DFT results

ZrSe2S (P21/m) was studied in r²SCAN+rVV10, where its principal component of the electric field gradient at the zirconium site equals 0.89 ×10²¹ V/m², its zirconium electric field gradient (EFG) asymmetry parameter equals 0.07, its Zr quadrupolar coupling magnitude equals 3.77 MHz, its highest-frequency Zr NQR line equals 1.13 MHz, its principal component of the electric field gradient at the sulfur site equals 20.7 ×10²¹ V/m² and its sulfur electric field gradient (EFG) asymmetry parameter equals 0.10.
Zn2GaV3O8 (R-3) was studied in r²SCAN+U, where its principal component of the electric field gradient at the zinc site equals 1.33 ×10²¹ V/m², its zinc electric field gradient (EFG) asymmetry parameter equals 0.00, its Zn quadrupolar coupling magnitude equals 3.92 MHz, its highest-frequency Zn NQR line equals 1.18 MHz, its principal component of the electric field gradient at the gallium site equals -1.41 ×10²¹ V/m² and its gallium electric field gradient (EFG) asymmetry parameter equals 0.00.
Within r2SCAN, NaLi2PdF8 (P2/m) is found to have a principal component of the electric field gradient at the sodium site of -1.18 ×10²¹ V/m², a sodium electric field gradient (EFG) asymmetry parameter of 0.32, a Na quadrupolar coupling magnitude of 2.97 MHz, a highest-frequency Na NQR line of 1.51 MHz, a principal component of the electric field gradient at the lithium site of 0.042 ×10²¹ V/m² and a lithium electric field gradient (EFG) asymmetry parameter of 0.50.
Within r²SCAN+U, MgMn2Fe2(PO4)4 (P1) is found to have a principal component of the electric field gradient at the magnesium site of 1.67 ×10²¹ V/m², a magnesium electric field gradient (EFG) asymmetry parameter of 0.11, a Mg quadrupolar coupling magnitude of 8.03 MHz and a highest-frequency Mg NQR line of 2.40 MHz.
Nb2Mo4Al3C3 (C2/c) was studied in r2SCAN, where its principal component of the electric field gradient at the niobium site equals 3.76 ×10²¹ V/m², its niobium electric field gradient (EFG) asymmetry parameter equals 0.19, its Nb quadrupolar coupling magnitude equals 29.1 MHz and its highest-frequency Nb NQR line equals 4.83 MHz.
PbLuCuS3 (Cmcm) was studied in r2SCAN, where its principal component of the electric field gradient at the lead site equals 8.80 ×10²¹ V/m², its lead electric field gradient (EFG) asymmetry parameter equals 0.86, its principal component of the electric field gradient at the lutetium site equals 2.58 ×10²¹ V/m², its lutetium electric field gradient (EFG) asymmetry parameter equals 0.60, its Lu quadrupolar coupling magnitude equals 218 MHz and its highest-frequency Lu NQR line equals 44.9 MHz.
Within r2SCAN, MgAg2In2 (P-3m1) is found to have a principal component of the electric field gradient at the indium site of -9.16 ×10²¹ V/m², an indium electric field gradient (EFG) asymmetry parameter of 0.00, an In quadrupolar coupling magnitude of 171 MHz and a highest-frequency In NQR line of 28.5 MHz.
Within r2SCAN, Ni9PdSb2 (P4/mmm) is found to have a principal component of the electric field gradient at the palladium site of -1.49 ×10²¹ V/m², a palladium electric field gradient (EFG) asymmetry parameter of 0.00, a Pd quadrupolar coupling magnitude of 23.7 MHz, a highest-frequency Pd NQR line of 7.11 MHz, a principal component of the electric field gradient at the antimony site of 0.25 ×10²¹ V/m² and an antimony electric field gradient (EFG) asymmetry parameter of 0.00.
Within r2SCAN, La2Rh5Ge4 (Fmmm) is found to have a principal component of the electric field gradient at the lanthanum site of 9.77 ×10²¹ V/m², a lanthanum electric field gradient (EFG) asymmetry parameter of 0.90, a La quadrupolar coupling magnitude of 48.7 MHz, a highest-frequency La NQR line of 9.53 MHz, a principal component of the electric field gradient at the germanium site of -10.2 ×10²¹ V/m² and a germanium electric field gradient (EFG) asymmetry parameter of 0.70.
Within r²SCAN+rVV10, Ba4SbOTe (Cmcm) is found to have a principal component of the electric field gradient at the antimony site of 4.34 ×10²¹ V/m², an antimony electric field gradient (EFG) asymmetry parameter of 0.77, a Sb quadrupolar coupling magnitude of 57.0 MHz, a highest-frequency Sb NQR line of 15.6 MHz, a principal component of the electric field gradient at the oxygen site of 3.20 ×10²¹ V/m² and an oxygen electric field gradient (EFG) asymmetry parameter of 0.11.
Within r2SCAN, Rh2Pt3 (I4/mmm) is found to have a principal component of the electric field gradient at the rhodium site of -0.94 ×10²¹ V/m² and a rhodium electric field gradient (EFG) asymmetry parameter of 0.00.
Within r2SCAN, Na2TiS3 (C2/m) is found to have a principal component of the electric field gradient at the titanium site of -0.42 ×10²¹ V/m², a titanium electric field gradient (EFG) asymmetry parameter of 0.22, a Ti quadrupolar coupling magnitude of 2.52 MHz and a highest-frequency Ti NQR line of 0.537 MHz.
TiMnGa2 (P4/mmm) was studied in r2SCAN, where its principal component of the electric field gradient at the titanium site equals 2.32 ×10²¹ V/m², its titanium electric field gradient (EFG) asymmetry parameter equals 0.00, its Ti quadrupolar coupling magnitude equals 13.9 MHz, its highest-frequency Ti NQR line equals 2.97 MHz, its principal component of the electric field gradient at the manganese site equals 3.09 ×10²¹ V/m² and its manganese electric field gradient (EFG) asymmetry parameter equals 0.00.
Ca3Cr2Ti3O12 (Ia-3d) was studied in r²SCAN+U, where its principal component of the electric field gradient at the oxygen site equals 2.98 ×10²¹ V/m², its oxygen electric field gradient (EFG) asymmetry parameter equals 0.39, its O quadrupolar coupling magnitude equals 1.84 MHz and its highest-frequency O NQR line equals 0.537 MHz.
YOsGeSi (P21/m) was studied in r2SCAN, where its principal component of the electric field gradient at the yttrium site equals -2.99 ×10²¹ V/m², its yttrium electric field gradient (EFG) asymmetry parameter equals 0.76, its principal component of the electric field gradient at the germanium site equals -13.3 ×10²¹ V/m², its germanium electric field gradient (EFG) asymmetry parameter equals 0.24, its Ge quadrupolar coupling magnitude equals 63.1 MHz and its highest-frequency Ge NQR line equals 10.5 MHz.
RaAg2SiS4 (I222) was studied in r2SCAN, where its principal component of the electric field gradient at the silver site equals -14.9 ×10²¹ V/m², its silver electric field gradient (EFG) asymmetry parameter equals 0.38, its principal component of the electric field gradient at the radium site equals -8.10 ×10²¹ V/m², its radium electric field gradient (EFG) asymmetry parameter equals 0.86, its principal component of the electric field gradient at the silicon site equals 0.32 ×10²¹ V/m² and its silicon electric field gradient (EFG) asymmetry parameter equals 0.16.
Cs2AgAsI6 (Fm-3m) was studied in r²SCAN+rVV10, where its principal component of the electric field gradient at the cesium site equals 0.00 ×10²¹ V/m², its principal component of the electric field gradient at the silver site equals 0.00 ×10²¹ V/m², its principal component of the electric field gradient at the arsenic site equals 0.00 ×10²¹ V/m², its principal component of the electric field gradient at the iodine site equals 60.2 ×10²¹ V/m², its iodine electric field gradient (EFG) asymmetry parameter equals 0.00 and its I quadrupolar coupling magnitude equals 1002 MHz.
Cs3SrCd2Cl9 (P-3m1) was studied in r²SCAN+rVV10, where its principal component of the electric field gradient at the strontium site equals -0.76 ×10²¹ V/m², its strontium electric field gradient (EFG) asymmetry parameter equals 0.00, its Sr quadrupolar coupling magnitude equals 5.59 MHz, its highest-frequency Sr NQR line equals 0.932 MHz, its principal component of the electric field gradient at the cadmium site equals 0.24 ×10²¹ V/m² and its cadmium electric field gradient (EFG) asymmetry parameter equals 0.00.
Within r2SCAN, Ba2SmOsO6 (Fm-3m) is found to have a principal component of the electric field gradient at the barium site of 0.148 ×10²¹ V/m², a barium electric field gradient (EFG) asymmetry parameter of 0.00, a Ba quadrupolar coupling magnitude of 0.844 MHz, a highest-frequency Ba NQR line of 0.422 MHz, a principal component of the electric field gradient at the oxygen site of 4.41 ×10²¹ V/m² and an oxygen electric field gradient (EFG) asymmetry parameter of 0.05.
FrBePO4 (Pnma) was studied in r2SCAN, where its principal component of the electric field gradient at the francium site equals 11.8 ×10²¹ V/m², its francium electric field gradient (EFG) asymmetry parameter equals 0.04, its principal component of the electric field gradient at the beryllium site equals -0.10 ×10²¹ V/m², its beryllium electric field gradient (EFG) asymmetry parameter equals 0.39, its Be quadrupolar coupling magnitude equals 0.128 MHz and its highest-frequency Be NQR line equals 0.066 MHz.
Within r2SCAN, LaScGeO5 (C2/c) is found to have a principal component of the electric field gradient at the lanthanum site of 26.6 ×10²¹ V/m², a lanthanum electric field gradient (EFG) asymmetry parameter of 0.59, a La quadrupolar coupling magnitude of 133 MHz, a highest-frequency La NQR line of 27.4 MHz, a principal component of the electric field gradient at the scandium site of -8.52 ×10²¹ V/m² and a scandium electric field gradient (EFG) asymmetry parameter of 0.10.
PbAc2Br2 (R-3m) was studied in r²SCAN+rVV10, where its principal component of the electric field gradient at the lead site equals -0.103 ×10²¹ V/m², its lead electric field gradient (EFG) asymmetry parameter equals 0.00, its principal component of the electric field gradient at the actinium site equals 11.5 ×10²¹ V/m², its actinium electric field gradient (EFG) asymmetry parameter equals 0.00, its principal component of the electric field gradient at the bromine site equals -4.30 ×10²¹ V/m² and its bromine electric field gradient (EFG) asymmetry parameter equals 0.00.
Within r2SCAN, Sc2TiNi3 (Immm) is found to have a principal component of the electric field gradient at the scandium site of 1.33 ×10²¹ V/m², a scandium electric field gradient (EFG) asymmetry parameter of 0.61, a Sc quadrupolar coupling magnitude of 7.06 MHz, a highest-frequency Sc NQR line of 1.45 MHz, a principal component of the electric field gradient at the titanium site of -2.35 ×10²¹ V/m² and a titanium electric field gradient (EFG) asymmetry parameter of 0.52.
Mg5In8Sn (I-4) was studied in r2SCAN, where its principal component of the electric field gradient at the tin site equals -1.26 ×10²¹ V/m² and its tin electric field gradient (EFG) asymmetry parameter equals 0.00.
TlPd2F5 (Imma) was studied in r2SCAN, where its principal component of the electric field gradient at the thallium site equals 4.63 ×10²¹ V/m² and its thallium electric field gradient (EFG) asymmetry parameter equals 0.95.
Within r2SCAN, RbPbVO5 (C2/c) is found to have a principal component of the electric field gradient at the rubidium site of 5.73 ×10²¹ V/m², a rubidium electric field gradient (EFG) asymmetry parameter of 0.75, a Rb quadrupolar coupling magnitude of 18.5 MHz, a highest-frequency Rb NQR line of 10.1 MHz, a principal component of the electric field gradient at the lead site of -40.9 ×10²¹ V/m² and a lead electric field gradient (EFG) asymmetry parameter of 0.57.
BaAg2GeSe2S2 (C2) was studied in r²SCAN+rVV10, where its principal component of the electric field gradient at the germanium site equals 1.80 ×10²¹ V/m², its germanium electric field gradient (EFG) asymmetry parameter equals 0.22, its Ge quadrupolar coupling magnitude equals 8.51 MHz, its highest-frequency Ge NQR line equals 1.41 MHz, its principal component of the electric field gradient at the selenium site equals 28.8 ×10²¹ V/m² and its selenium electric field gradient (EFG) asymmetry parameter equals 0.65.
La2Pt4ZnAs3 (P-4m2) was studied in r2SCAN, where its principal component of the electric field gradient at the lanthanum site equals -2.12 ×10²¹ V/m², its lanthanum electric field gradient (EFG) asymmetry parameter equals 0.69, its La quadrupolar coupling magnitude equals 10.5 MHz, its highest-frequency La NQR line equals 2.15 MHz, its principal component of the electric field gradient at the zinc site equals 0.18 ×10²¹ V/m² and its zinc electric field gradient (EFG) asymmetry parameter equals 0.00.
SrPt2Ga2 (I4/mmm) was studied in r2SCAN, where its principal component of the electric field gradient at the strontium site equals 5.25 ×10²¹ V/m², its strontium electric field gradient (EFG) asymmetry parameter equals 0.00, its Sr quadrupolar coupling magnitude equals 38.7 MHz, its highest-frequency Sr NQR line equals 6.46 MHz, its principal component of the electric field gradient at the gallium site equals -1.26 ×10²¹ V/m² and its gallium electric field gradient (EFG) asymmetry parameter equals 0.00.
Within r²SCAN+rVV10, CsBaP3 (C2/m) is found to have a principal component of the electric field gradient at the cesium site of -5.99 ×10²¹ V/m², a cesium electric field gradient (EFG) asymmetry parameter of 0.78, a Cs quadrupolar coupling magnitude of 0.497 MHz, a highest-frequency Cs NQR line of 0.100 MHz, a principal component of the electric field gradient at the barium site of 7.44 ×10²¹ V/m² and a barium electric field gradient (EFG) asymmetry parameter of 0.12.
Within r²SCAN+U, CrTiO3(OH) (Pmc21) is found to have a principal component of the electric field gradient at the chromium site of -1.56 ×10²¹ V/m², a chromium electric field gradient (EFG) asymmetry parameter of 0.13, a Cr quadrupolar coupling magnitude of 5.66 MHz, a highest-frequency Cr NQR line of 2.84 MHz, a principal component of the electric field gradient at the titanium site of -2.64 ×10²¹ V/m² and a titanium electric field gradient (EFG) asymmetry parameter of 0.81.
Within r2SCAN, WNi4Pd (F-43m) is found to have a principal component of the electric field gradient at the tungsten site of 0.00 ×10²¹ V/m², a principal component of the electric field gradient at the nickel site of -3.04 ×10²¹ V/m², a nickel electric field gradient (EFG) asymmetry parameter of 0.00, a Ni quadrupolar coupling magnitude of 11.9 MHz, a highest-frequency Ni NQR line of 5.94 MHz and a principal component of the electric field gradient at the palladium site of 0.00 ×10²¹ V/m².